According to SOGGA, the neutral point defect Sc_Al in Sc3AgAl3Ge2 (scandium silver aluminum germanide) [P31m, trigonal] (vs. pure elements, 27 atoms/cell) has an E_f of 0.38 eV.
At the DFT-PBEsol level, the neutral point defect Va_Zr (site 2 of 3) in Hf3Zr5N8 (hafnium zirconium nitride) [P-1, triclinic] (vs. pure elements, 32 atoms/cell) shows an E_f of 3.26 eV.
At the vdW-DF2 level, the neutral point defect Va_Hg in Hg2SSe [I-42d, tetragonal] (vs. pure elements, 32 atoms/cell) (remark: doubtful: it includes the strain energy of another functional's geometry) shows an E_f of 0.30 eV.
According to DFT-PBEsol, a neutral Zn-on-Hg antisite (site 3 of 3) in HgZnS2 [Pm] (24-atom cell, from the pure elements) has an E_f of -1.34 eV.
At the r²SCAN+D3(BJ) level, the neutral point defect Va_S (next to 2 Hf and 1 Zr) in Hf2Zr2SnS10 (hafnium zirconium tin sulfide) [P-1, triclinic] (vs. pure elements, 30 atoms/cell) (remark: doubtful) shows an E_f of 3.69 eV.
According to DFT (r2SCAN), the neutral point defect Co_Zr (14-fold site) in Zr6CoSe2 (zirconium cobalt selenide) [P31m, trigonal] (vs. pure elements, 27 atoms/cell) (remark: doubtful) has an E_f of 1.30 eV.
According to hybrid DFT (HSE06), the neutral point defect C_Si in CSiV2 [P63/mmc, hexagonal] (vs. pure elements, 32 atoms/cell) (remark: doubtful: it includes the strain energy of another functional's geometry) has an E_f of 3.33 eV.
According to BLYP, the neutral point defect Va_Hf in GeHf2O8Sn [C2/m, monoclinic] (vs. pure elements, 36 atoms/cell) (remark: doubtful: it includes the strain energy of another functional's geometry) has an E_f of 16.06 eV.
According to SevenNet-l3i5 (machine-learned potential), the neutral point defect Va_O (site 5 of 10) in hilgardite-1A (B5Ca2ClH2O10) (vs. pure elements, 40 atoms/cell) has an E_f of 6.08 eV.
According to vdW-DF2, the neutral point defect Va_Nb (14-fold site) in Ti-Nb-Pd compound Ti4Nb3Pd [Pmmm, orthorhombic] (vs. pure elements, 32 atoms/cell) (remark: doubtful: it includes the strain energy of another functional's geometry) has an E_f of 1.46 eV.
According to DFT (r2SCAN), a neutral Mn vacancy in Sr2MnGaO5 [Ima2] (36-atom cell, from the pure elements) has an E_f of 5.30 eV.
At the DFT-PBEsol level, a neutral Sn vacancy (site 3 of 6) in Sn3GeSi2 [Cm] (36-atom cell, from the pure elements) (remark: doubtful) shows an E_f of 1.67 eV.
According to hybrid DFT (HSE06), the neutral point defect Va_Br in a sheet of BrOSc (vs. pure elements, 24 atoms/cell) (remark: doubtful: it includes the strain energy of another functional's geometry) has an E_f of 3.80 eV.
According to optB88-vdW, a neutral Ir-on-Pt antisite (next to 8 Al and 4 Ir) in IrPt2Al3 [I4/mmm] (24-atom cell, from the pure elements) (remark: doubtful: it includes the strain energy of another functional's geometry) has an E_f of -0.03 eV.
According to rMS-RPBEl, the neutral point defect Va_Ni in Ni-Au compound NiAu7 [Fm-3m, cubic] (32-atom simulation cell, Ni-rich chemical potentials) (remark: doubtful: it includes the strain energy of another functional's geometry) has an E_f of 0.11 eV.
According to DFT (r2SCAN), the neutral point defect Va_Au (6-fold site) in Y-Au compound YAu5 [F-43m, cubic] (24-atom simulation cell, Y-rich chemical potentials) has an E_f of -0.46 eV.
At the SCAN+rVV10 level, the neutral point defect Va_Mo in TaMo2SnS8 (tantalum molybdenum tin sulfide) [P-6m2, hexagonal] (vs. pure elements, 36 atoms/cell) (remark: doubtful: it includes the strain energy of another functional's geometry) shows an E_f of 5.65 eV.
At the hybrid DFT (HSE06) level, the neutral point defect O_i in clinohedrite (CaH2O5SiZn) (vs. pure elements, 40 atoms/cell) shows an E_f of 1.59 eV.
At the DFT (r2SCAN) level, the neutral point defect Va_Pb (site 3 of 5) in Pb8Se3Te5 [P2/m, monoclinic] (vs. pure elements, 32 atoms/cell) shows an E_f of 2.29 eV.
According to hybrid DFT (HSE06), the neutral point defect Va_Ca (next to 3 Au and 4 Pt) in Ca-Pt-Au compound Ca2PtAu [Amm2, orthorhombic] (vs. pure elements, 24 atoms/cell) (remark: doubtful: it includes the strain energy of another functional's geometry) has an E_f of 2.94 eV.
At the DFT (r2SCAN) level, the neutral point defect Va_V in TaNb2VN4 (tantalum niobium vanadium nitride) [P3m1, trigonal] (vs. pure elements, 32 atoms/cell) shows an E_f of 4.08 eV.
At the hybrid DFT (HSE06) level, a neutral S vacancy (site 3 of 3) in Pb8S5SeTe2 [P2/m] (32-atom cell, from the pure elements) (remark: doubtful: it includes the strain energy of another functional's geometry) shows an E_f of 2.37 eV.
According to OFR2, the neutral point defect Va_In (next to 9 In and 3 Sn) in In-Sn compound In5Sn [R32, rhombohedral] (24-atom simulation cell, Sn-rich chemical potentials) (remark: doubtful: it includes the strain energy of another functional's geometry) has an E_f of 0.29 eV.
At the DFT (r2SCAN) level, the neutral point defect Va_Ge in GeHgTe [P3m1, trigonal] (vs. pure elements, 27 atoms/cell) shows an E_f of 0.30 eV.